DFT results

## tetragonal Ta4N3 in I4/mmm, Re substituting for Ta, vacancy-ordered rock-salt structure, the lowest of the inequivalent sites
r²SCAN results
Bader charge of Re: 0.46 e
magnetic moment of Re: 0 μB
relaxation volume: -2.5 Å³
shortest Re-N distance: 2.12 Å

## hexagonal NbN in P-6m2, Re substituting for Nb
r²SCAN results
Bader charge of Re: 1.08 e
magnetic moment of Re: 0 μB
relaxation volume: -2.3 Å³
shortest Re-N distance: 2.19 Å

## W2C in P-31m, Re migration by the vacancy mechanism, on W's site, paired with a vacancy of W
r²SCAN results
Bader charge of Re (in the lowest state): 0.38 e
magnetic moment of Re (in the lowest state): 0 μB
relaxation volume (in the lowest state): -4.8 Å³
shortest Re-C distance (in the lowest state): 2.07 Å

## orthorhombic IrSi in Pnma, Re substituting for Ir
r²SCAN results
Bader charge of Re: -0.36 e
magnetic moment of Re: 0 μB
relaxation volume: 0.4 Å³
shortest Re-Si distance: 2.44 Å
shortest Re-Ir distance: 2.84 Å

## pristine Re(0001), surface Re atom (bonded to 9 Re, and to N of the adsorbate; 0.1 Å above the adsorbate-free surface's top heavy atom; one of 2 alike) beside the adsorbed product of the step SiMe3(NMe2) → SiMe3* + NMe2*, coverage 0.95 per nm²
r2SCAN on r2SCAN+rVV10 geometries results
remark: the product may have lower forms
Bader charge of Re (ground state): 0.16 e
Bader charge of Re (with the core hole, counting its charge): -0.33 e

## hexagonal Pd2Si in P-62m, single additional Re atom, having taken the site of one Pd, which it pushed off
r²SCAN results
Bader charge of Re: -0.36 e
magnetic moment of Re: 0 μB
relaxation volume: 19.3 Å³
shortest Re-Si distance: 2.39 Å
shortest Re-Pd distance: 2.87 Å